{"formula": "In3B2P2As3", "sg": "Cm, no. 8", "xc": "r2SCAN meta-GGA", "lattice constant a [Å]": 20.72, "lattice constant b [Å]": 3.817, "lattice constant c [Å]": 5.386}
{"formula": "Y2Pd9Te", "sg": "P4/mmm", "case": "In substituting for Pd (site 2 of 4), 1 in 36", "xc": "r2SCAN meta-GGA", "lattice constant a [Å]": 4.078, "lattice constant c [Å]": 12.36, "mean distance from the doped site to its 12 nearest neighbours [Å]": 2.937, "change in volume per atom [%]": 0.782}
{"formula": "hexagonal TiB2", "case": "As on the Ti site (As(Ti)), 1/8 substitution", "xc": "r2SCAN meta-GGA", "lattice constant a [Å]": 3.037, "lattice constant c [Å]": 3.286, "mean distance from the doped site to its 12 nearest neighbours [Å]": 2.439, "change in volume per atom [%]": 2.818}
{"formula": "HfPtZn", "sg": "Cmcm, no. 63", "xc": "r2SCAN meta-GGA", "lattice constant a [Å]": 4.332, "lattice constant b [Å]": 8.977, "lattice constant c [Å]": 5.237, "density [g/cm³]": 14.32, "mean distance to the nearest neighbour [Å]": 2.691, "shortest distance between two atoms [Å]": 2.618}
{"formula": "CaPd3Au2", "sg": "P6/mmm", "case": "Cd substituting for Ca, 1 in 6", "xc": "r2SCAN meta-GGA", "lattice constant a [Å]": 5.375, "lattice constant c [Å]": 4.533, "mean distance from the doped site to its 18 nearest neighbours [Å]": 3.497, "change in volume per atom [%]": -0.217}
{"formula": "Pt6Pd4Si5", "sg": "C2, no. 5", "case": "Ni on the Pt site (Ni(Pt)) (site 5 of 6), 1/12 substitution", "xc": "r2SCAN meta-GGA", "lattice constant a [Å]": 5.582, "lattice constant b [Å]": 29.33, "lattice constant c [Å]": 3.946, "mean distance from the doped site to its 4 nearest neighbours [Å]": 2.382, "change in volume per atom [%]": -1.004}
{"formula": "Hf5Zr2N2", "sg": "C2/m, no. 12", "xc": "r2SCAN meta-GGA", "lattice constant a [Å]": 10.27, "lattice constant b [Å]": 4.437, "lattice constant c [Å]": 7.255, "density [g/cm³]": 11.20, "mean distance to the nearest neighbour [Å]": 2.244, "β of the conventional cell [°]": 98.16}
{"formula": "ScSi2TaO8", "sg": "I-4m2", "xc": "DFT (PBEsol)", "lattice constant a [Å]": 6.489, "lattice constant c [Å]": 5.916, "density [g/cm³]": 5.467, "mean distance to the nearest neighbour [Å]": 1.704, "mean distance from Si to its 4 nearest neighbours [Å]": 1.631}
{"formula": "Sr2Pd5P2", "sg": "P4/mmm, no. 123", "case": "Ca on the Sr site (Ca(Sr)) (16-fold site), 1/8 substitution", "xc": "r2SCAN meta-GGA", "lattice constant a [Å]": 4.250, "lattice constant c [Å]": 8.866, "mean distance from the doped site to its 16 nearest neighbours [Å]": 3.146, "change in volume per atom [%]": -0.797}
{"formula": "In3AlN2As2", "sg": "Cm", "xc": "r2SCAN meta-GGA", "lattice constant a [Å]": 14.33, "lattice constant b [Å]": 3.679, "lattice constant c [Å]": 6.709}
{"formula": "SiC", "case": "ultrathin sheet", "xc": "HSE06 hybrid DFT", "lattice constant a [Å]": 3.074, "height between the outermost atoms [Å]": 0.000}
{"formula": "ZrPdSi", "sg": "Pnma, no. 62", "case": "Li on the Pd site (Li(Pd)), 1/8 substitution", "xc": "r2SCAN meta-GGA", "lattice constant a [Å]": 6.635, "lattice constant b [Å]": 3.896, "lattice constant c [Å]": 7.626, "mean distance from the doped site to its 12 nearest neighbours [Å]": 2.838, "change in volume per atom [%]": 0.089}
{"formula": "ZrTi4Ir", "sg": "C2/m, no. 12", "xc": "r2SCAN meta-GGA", "lattice constant a [Å]": 9.810, "lattice constant b [Å]": 4.523, "lattice constant c [Å]": 5.583, "density [g/cm³]": 7.612, "mean distance to the nearest neighbour [Å]": 2.660, "β of the conventional cell [°]": 123.2}
{"formula": "B2 CoGa", "case": "Zr on the Ga site (Zr(Ga)), 1/16 substitution", "xc": "r2SCAN meta-GGA", "lattice constant a [Å]": 2.876, "mean distance from the doped site to its 8 nearest neighbours [Å]": 2.558}
{"formula": "UBi2O6", "sg": "P-3m1, no. 164", "case": "Pb on the Bi site (Pb(Bi)), 1/8 substitution", "xc": "DFT (PBEsol)", "lattice constant a [Å]": 3.849, "lattice constant c [Å]": 9.645, "mean distance from the doped site to its 7 nearest neighbours [Å]": 2.423, "change in volume per atom [%]": 0.065}
{"formula": "FeTi2Si2", "sg": "C2/m, no. 12", "case": "Sb on the Si site (Sb(Si)) (next to 3 Fe, 1 Si and 5 Ti), 1/12 substitution", "xc": "r2SCAN meta-GGA", "lattice constant a [Å]": 9.410, "lattice constant b [Å]": 3.808, "lattice constant c [Å]": 8.964, "mean distance from the doped site to its 9 nearest neighbours [Å]": 2.626, "change in volume per atom [%]": 2.691}
{"formula": "Fe3Al2Si3", "sg": "P-1", "case": "Te substituting for Al (13-fold site), 1 in 8", "xc": "r2SCAN meta-GGA", "remark": "doubtful", "lattice constant a [Å]": 4.581, "lattice constant b [Å]": 6.404, "lattice constant c [Å]": 7.501, "mean distance from the doped site to its 13 nearest neighbours [Å]": 2.759, "change in volume per atom [%]": 3.737}
{"formula": "Nb5BSi3", "sg": "P63/mcm", "xc": "r2SCAN meta-GGA", "lattice constant a [Å]": 7.632, "lattice constant c [Å]": 5.267}
{"formula": "spinel Rb2HgC4N4", "case": "B on the C site (B(C)), 1/16 substitution", "xc": "HSE06 hybrid DFT", "lattice constant a [Å]": 9.412, "lattice constant c [Å]": 13.35, "mean distance from the doped site to its nearest neighbour [Å]": 1.265, "change in volume per atom [%]": 0.222}
{"formula": "PbTi3O7", "sg": "P2_1/m, no. 11", "case": "Sb on the Ti site (Sb(Ti)) (site 3 of 3), 1/12 substitution", "xc": "r2SCAN meta-GGA", "lattice constant a [Å]": 6.634, "lattice constant b [Å]": 3.835, "lattice constant c [Å]": 10.77, "mean distance from the doped site to its 6 nearest neighbours [Å]": 1.992, "change in volume per atom [%]": 1.287}
{"formula": "LaPt2Ge", "sg": "Cmcm, no. 63", "xc": "r2SCAN meta-GGA", "lattice constant a [Å]": 4.173, "lattice constant b [Å]": 18.79, "lattice constant c [Å]": 4.228, "density [g/cm³]": 12.06, "mean distance to the nearest neighbour [Å]": 2.640, "shortest distance between two atoms [Å]": 2.464}
{"formula": "In3Al3N5P", "sg": "Cm", "case": "Ga substituting for Al (site 2 of 3), 1 in 9", "xc": "DFT (PBEsol)", "lattice constant a [Å]": 12.87, "lattice constant b [Å]": 3.380, "lattice constant c [Å]": 8.254, "mean distance from the doped site to its 4 nearest neighbours [Å]": 2.075, "change in volume per atom [%]": 0.447}
{"formula": "In3Ga4As2Sb5", "sg": "P1, no. 1", "case": "Ge on the As site (Ge(As)) (next to 3 Ga and 1 In), 1/4 substitution", "xc": "r2SCAN meta-GGA", "lattice constant a [Å]": 4.318, "lattice constant b [Å]": 9.833, "lattice constant c [Å]": 10.73, "mean distance from the doped site to its 4 nearest neighbours [Å]": 2.511, "change in volume per atom [%]": -0.503}
{"formula": "Mg2Zn3S2Te3", "sg": "R3m", "xc": "HSE06 hybrid DFT", "lattice constant a [Å]": 4.214, "lattice constant c [Å]": 52.04, "density [g/cm³]": 4.306, "mean distance to the nearest neighbour [Å]": 2.502, "shortest distance between two atoms [Å]": 2.345}
{"formula": "InGaZnO4", "sg": "R3m", "case": "Ag substituting for In, 1 in 4", "xc": "HSE06 hybrid DFT", "lattice constant a [Å]": 3.306, "lattice constant c [Å]": 25.81, "mean distance from the doped site to its 6 nearest neighbours [Å]": 2.194, "change in volume per atom [%]": -0.202}
{"formula": "Sc2In3Ga3N8", "sg": "P3m1", "xc": "r2SCAN meta-GGA", "lattice constant a [Å]": 3.400, "lattice constant c [Å]": 21.89}
{"formula": "CrIr3", "sg": "Pm-3m, no. 221", "xc": "r2SCAN meta-GGA", "lattice constant a [Å]": 3.806, "experimental value": "a = 3.801 Å (α', ordered Cu3Au type)"}
{"formula": "In4PAsSb2", "sg": "P-4m2, no. 115", "case": "Sn on the Sb site (Sn(Sb)), 1/8 substitution", "xc": "r2SCAN meta-GGA", "lattice constant a [Å]": 4.415, "lattice constant c [Å]": 12.73, "mean distance from the doped site to its 4 nearest neighbours [Å]": 2.797, "change in volume per atom [%]": 0.000}
{"formula": "Ti3Sn", "sg": "Pm-3m, no. 221", "xc": "r2SCAN meta-GGA", "lattice constant a [Å]": 4.154}
{"formula": "Ga3Al4BN8", "sg": "Cm, no. 8", "xc": "HSE06 hybrid DFT", "lattice constant a [Å]": 9.903, "lattice constant b [Å]": 6.134, "lattice constant c [Å]": 7.258}
{"formula": "Pt9Zn2Sn", "sg": "P4/mmm, no. 123", "xc": "r2SCAN meta-GGA", "lattice constant a [Å]": 3.944, "lattice constant c [Å]": 11.79}
{"formula": "RuPt", "sg": "R-3m", "xc": "DFT (PBEsol)", "lattice constant a [Å]": 2.716, "lattice constant c [Å]": 13.29}